compound & symmetry & case & functional & remark & ⁶⁷Zn isotropic hyperfine interaction A$_{iso}$ [MHz] & axial component (A∥ − A$_{iso}$)/2 of the ⁶⁷Zn hyperfine tensor [MHz] \\
\hline
wurtzite zinc oxide & P6$_{3}$mc, no. 186 & rhodium incorporated on the zinc sublattice, charge +1, spin 1, about C3v symmetry, nucleus: Zn with 4 O at 1.94 to 2.01 Å, 2.99 Å from the atom with the most spin, mean of 3 alike & PBEsol on HSE06 geometries & the isotropic part lacks core polarization & -2.07 & 0.10 \\